Simulation summary

compound & symmetry & case & theory & remark & result \\
\hline
S impurity in a Σ5(001) twist boundary of FCC Ir & - & Ir-site substitution, solute areal density 2.71 nm⁻² & r²SCAN & the solute changed the boundary's structure & d_min(S-Ir) 2.20 Å; Bader charge q_B of the S impurity -0.24 e; GB expansion along the plane normal, referenced to the clean GB 0.02 Å \\
clean NiO(100) & - & etch step PF3(g) → F (on 1 Ni) + PF2 (on 1 O), which forms POF2, where the POF2 is held as an anion (PF3 breaking its P-F bond), surface area of 1.38 nm² per cell & transition-state theory on r²SCAN+rVV10 & not checked against measurements; no Hubbard U & log10 of the rate per vacant site in s⁻¹ for barrier crossing from the gas phase, 1 Torr and 25 °C -0.1; log10 of the rate per vacant site in s⁻¹ for barrier crossing from the gas phase, 1 Torr and 250 °C 0.5; log10 of the rate per vacant site in s⁻¹ for barrier crossing from the gas phase, 1 Torr and 600 °C 1.1; decadic logarithm of the reaction rate constant in s⁻¹ for an intermediate passing over the barrier at 25 °C -3.6; decadic logarithm of the reaction rate constant in s⁻¹ for an intermediate passing over the barrier at 250 °C 3.8; decadic logarithm of the reaction rate constant in s⁻¹ for an intermediate passing over the barrier at 600 °C 7.7 \\
cobalt & P6_3/mmc, no. 194 & freestanding 1.84 nm thick membrane with (11-20) surface orientation, made, decomposed using atomic-sphere projections, conduction along [0001] at 300 K, film of 15 atomic planes & GGA-PBEsol & a lower magnetic state may have been missed & relative contribution of atomic layer 1 from the top to the ballistic conductance 5.8 %; relative contribution of atomic layer 2 from the top to the ballistic conductance 5.9 %; relative contribution of atomic layer 3 from the top to the ballistic conductance 6.8 %; relative contribution of atomic layer 4 from the top to the ballistic conductance 6.7 %; relative contribution of atomic layer 5 from the top to the ballistic conductance 6.8 %; relative contribution of atomic layer 6 from the top to the ballistic conductance 7.3 % \\
the reaction acac* → CH3C(O)CHC(CH2)O* + H* on Rh(100) & - & acac: acetylacetonate & r²SCAN+rVV10//rev-vdW-DF2 & the same calculation in rev-vdW-DF2 missed its lab check & reaction barrier measured from the adsorbed reactant 0.18 eV \\
H/Si(100)-(2×1) (1 ML, one H per dimer atom) & - & surface Si atom (bonded to 3 Si, and to Cu of the adsorbate; 0.1 Å below the adsorbate-free surface's top heavy atom) beside the adsorbed product of the step Si-H* + Cu(dmap)2 → Si-Cu(dmap)* + Hdmap (dmap = 1-dimethylamino-2-propoxo), areal coverage of 0.85 per square nanometer & r²SCAN ΔSCF on r²SCAN+rVV10 geometries & its lab check passed, but had no case like this; the product may have lower forms & Si 2p3/2 binding energy (referenced to the vacuum level of the adsorbate-free surface, calibrated to one measured line) 103.65 eV; Si 2p3/2 chemical shift referenced to the substrate's own Si 2p3/2 line -0.20 eV; Si 2p3/2 core-level shift excluding final-state screening, relative to the same line of the substrate -0.10 eV; core-hole screening contribution to the Si 2p3/2 BE shift relative to the substrate signal -0.10 eV \\
ScF3(100) at its fivefold site & - & reaction Sc(CH3COO)3* → Sc vacancy + Sc(CH3COO)3(g) at a top Sc atom (originally bonded to 5 F), 1.62 nm² cell & rev-vdW-DF2//r²SCAN+rVV10 & not checked against measurements; a state may be metastable; includes a rearrangement of the surface; the vacancy's form may be peculiar to r2SCAN+rVV10 & etch product desorption energy 5.09 eV \\
bare Ru(0001) & - & C atom (bonded to 2 H, N and C; one of 4 alike) of intact adsorbed SiH2(NEt2)2, coverage 0.63 per nm² & r²SCAN ΔSCF on r²SCAN+rVV10 geometries & its lab check passed, but had no case like this; at best metastable, as a reacted form is lower & C 1s BE (vs. E_F, one-point calibration to experiment) 285.15 eV \\
hexagonal lanthana & P-3m1, no. 164 & Pt incorporated on the La sublattice & HSE & this charge state isn't settled & nearest-neighbour Pt–O distance, charge state +5 1.93 Å; Δr(Pt) from the lattice site, q = +5 0.50 Å \\
SiH2I adsorbed on Si-terminated C54-TiSi2(111) precovered with 1.7 C6H6 per nm² & - & 1.82 nm² cell & RPBE//rev-vdW-DF2 & the same calculation in rev-vdW-DF2 missed its lab check on clean surfaces; the clean surface's cell may differ in width & adsorption energy difference from the bare surface (positive if weaker) -0.04 eV \\
atomic Ni adsorbed on Ni-terminated δ-Ni2Si(100) (axes b < a < c) precovered with 1.9 PF3 per nm² & - & in-plane cell area 1.05 nm² & r²SCAN+rVV10//rev-vdW-DF2 & the same calculation in rev-vdW-DF2 missed its lab check on clean surfaces & formation energy relative to the Ni bulk phase 0.21 eV; adsorption energy difference from the bare surface (positive if weaker) 0.01 eV \\
BF3 adsorbed on hydroxylated β-Ga2O3(010) with 5.8 terminal OH and 5.8 bridging OH per nm² & - & molecular adsorption, coverage 0.73 nm⁻² & RPBE-D3//r²SCAN+rVV10 & not checked against measurements; a bond of the surface opens & ΔE_ads (negative means binding) -1.00 eV \\
reduced-density amorphous InGaZnO4 (ρ = 5.24 g cm⁻³) & - & O atom (neighbours Ga at 1.82 Å (which has 4 O), Zn at 1.98 Å (5 O), In at 2.08 Å (5 O)), defect-free, melt-quenched sample 7, broadened by 1 eV, energy scale aligned to the experimental peak of ZnO & r²SCAN with half a core hole & such values missed their lab check; a learned potential made the glass & oxygen K-edge XAS onset (0.25 Mb cross-section threshold) 531.43 eV; center of gravity of the O K-edge absorption from 528 to 548 eV 539.05 eV; energy of the 1st of 3 peaks in the oxygen K-edge X-ray absorption spectrum 535.1 eV; energy of the 2nd of 3 maxima in the oxygen K-edge X-ray absorption spectrum 537.9 eV; hν at O K-edge XAS peak 3 of 3 542.4 eV \\
a-Ga-Zn-O (cation ratio Ga:Zn = 2:1) & - & Ga atom (bonded to 5 O at 1.86 to 2.09 Å), defect-free, melt-quenched sample 6 & r²SCAN with semicore states & such values missed their lab check; a learned potential made the glass & NQCC C_Q for Ga-71 23.7 MHz \\
hexagonal boron nitride & - & C–Al complex (C_N–Al_B), at the experimental lattice parameters, charge state +1 & r²SCAN & such values missed their lab check & initial-state N 1s core-level shift (CLS) in binding energy vs. pristine bulk, mean over 2 atoms 1.9 Å from the defect centre 0.12 eV; mean N 1s BE shift vs. defect-free bulk in the initial-state approximation (2 atoms 2.8 Å from the defect centre, lower-valued of 2 groups at this distance) 0.74 eV; initial-state N 1s core-level shift (CLS, binding-energy scale) from pristine bulk for one atom in the shell 2.8 Å from the defect center, higher in value of the shell's 2 site classes 2.37 eV; initial-state N 1s core-level shift (CLS) in binding energy vs. pristine bulk, mean over 2 atoms 3.4 Å from the defect centre 1.12 eV; initial-state N 1s core-level shift (CLS) in binding energy vs. pristine bulk, mean over 2 atoms 3.6 Å from the defect centre 1.08 eV \\
CsCl-type RhAl(110) / NaCl-type TaN(111) (7 atomic planes, N-terminated) / CsCl-type RhAl(110) junction & - & lowest layer named first, shared in-plane supercell holding 8:12:8 surface cells, peak strain 2.9%, angle between close-packed rows across the lower interface 7°, across the upper 7° & PBEsol + Landauer transport & the same calculation in r2SCAN missed its lab check on sharp joins of pure metals; an idealized interface; a layer is distorted or partly rebuilt; this functional has a lower form & specific resistance 42.6 fΩ m²; mean electron reflectivity 94.6 %; ballistic Landauer conductance per unit area 0.02222 ×10¹⁵ S/m² \\
a-In-Ga-O (cation ratio In:Ga = 1:2) & - & O atom (bonded to 1 In and 2 Ga; 3.09 Å from the defect) at an O vacancy holding one H (charge -1; as H on metal; the missing O was bonded to 2 In and 1 Ga; nearest metals In at 1.6 Å, Ga at 1.8 Å, In at 2.5 Å, Ga at 3.1 Å and Ga at 3.3 Å) & r²SCAN & such values missed their lab check; a learned potential made the glass; metals trap two of the electrons, and in HSE06 such forms are almost never as stable as charge +1 & ¹⁷O C_Q 4.42 MHz; asymmetry parameter of the nuclear quadrupole interaction 0.76 \\